First-principles data

MgRh₃B in #194; r²SCAN; average volume per atom 13 Å3/atom
Y₃As₂Bi in #164, -1.6% biaxial strain in the (0001) plane; PET-OMat-S (machine-learned potential); average volume per atom 26 Å3/atom